First-principles data

Task: estimate the PBE result for SrZrSe3 in P63/mmc (remark: doubtful).
Answer: DOS near EF (about ±0.2 eV) 0.199 states/eV per atom

Task: estimate the LDA result for HfMoTiN3 in Imm2.
Answer: DOS near EF (about ±0.2 eV) 0.402 states/eV per atom

Q: What does PBEsol give for Fe5Co2MnNi2 in P4/mmm (at 6 GPa)?
A: The DOS near EF (about ±0.2 eV) is 1.174 states/eV per atom, the electron spin polarization in an energy window around EF is -41.09 % and the maximum site-projected spin moment is 2.774 μB.

Q: What does PBEsol give for FePdNiPt in P4/mmm (-1.2% biaxial strain in the (001) plane)?
A: The DOS near EF (about ±0.2 eV) is 0.940 states/eV per atom, the electron spin polarization in an energy window around EF is -59.87 %, the maximum site-projected spin moment is 3.082 μB, the E_strained − E_unstrained is 3.524 meV atom⁻¹ and the mean biaxial stress (tension positive) is -3.563 GPa.